Simulation summary

compound; symmetry; case; theory; remark; result
rubidium osmium oxide (RbOs₂O₆); Fd-3m; -; DFT-r2SCAN; -; E_form -1.3 eV/atom
L12 Mg₃In(221) slab; -; -; DFT-r2SCAN; -; work function φ 3.8 eV
YMg2In3; Cmmm; -; DFT-r2SCAN; -; minimum over directions of the phonon-limited resistivity ρ at room temperature (r2SCAN, with SOC correction if any) 11.48 uOhm cm
yttrium tungsten oxide (Y₃WO₇); C222₁; -; DFT-r2SCAN; -; "mass per unit volume 6.51 g/cm3; energy above the convex hull of competing phases 52 meV/atom; cohesive energy Ec 7.05 eV/atom"
YHf2N3; P-3m1; (0001) surface; DFT-r2SCAN; -; work function φ 3.6 eV
Ru-Al compound Ru₂Al₃; I4/mmm; -; Meep, on r²SCAN; -; "image contrast of the mask's dense lines 97.7 %; mask ΔBF between two pitches 5.9 nm"
ordered Mg₀.₅Hg₀.₅Te; I-42d; -; r²SCAN+rVV10 with independent particles and HSE06's gap, at long wavelengths; -; "IPA birefringence Δn(0) in the static limit 0.010; n(0) (IPA) 2.73"
In₂Te₂Se; Cc; -; DFT-r2SCAN; -; "shear modulus G 12 GPa; modulus of elasticity in tension 29 GPa"
nickel aluminum silicide (Ni₄AlSi₃); R3; -; DFT-r2SCAN; -; "r2SCAN full-QHA average linear CTE at room temperature 12.4 ppm/K; degree of cancellation of the positive thermal expansivity contribution by negative-γ phonon modes at room temperature (r2SCAN meta-GGA) 0.00 %"
Ba6Mg23; Fm-3m; (331) surface; DFT-r2SCAN; -; specific surface energy 0.7 J m⁻²
Ho₄BS₃; Cmmm; -; DFT-r2SCAN; 4f moments left out; magnetic moment 0.0 μ_B/atom
Co-Al compound Co₅Al₆; Immm; (011) surface; DFT-r2SCAN; -; work function φ 4.0 eV